crystal	symmetry	system	theory	remark	result
AgSO₃	#11	-	DFT-r2SCAN	-	softest optical mode frequency at q = 0 (negative if unstable) -487.8 cm^-1
Sr₂CrNbO₆	#12	at 2 GPa	DFT-HSE06	not the ground state	highest spin moment of any atom 2.545 μB
Ba₂AuAs	#225	on the lattice of Ba2AuSb	DFT-r2SCAN	-	softest optical mode frequency at q = 0 (negative if unstable) 42.26 cm^-1
WMo₂C₃	#8	-	r2SCAN+SOC	-	mean atomic volume 10.4 Å3/atom
CuHg₂GaTe₃S	#1	-	DFT-HSE06	-	formation energy from the elements -0.37 eV per atom
HfCu₃S₄	#215	-	SOGGA	doubtful: the average over energy may be far from the value at the Fermi level itself, and can even change the other way	density of states within about 0.2 eV of the Fermi energy 0.928 states/eV per atom
HfTi₂	#191	-	vdW-DF3-opt2	-	mean atomic volume 18.4 Å3/atom
SrMgPdZn	R3m	-	DFT-r2SCAN	-	mean atomic volume 24.5 Å3/atom